Ru2Ba3O10 in #8 by DFT (r2SCAN) -> phonon mean free path at 50% cumulative lattice thermal conductivity at 300 K (BTE, r2SCAN) 16.5 nm, fractional four-phonon contribution to the inverse lifetime of heat-carrying phonons at 300 K from Boltzmann transport theory at the r2SCAN level 17.6 %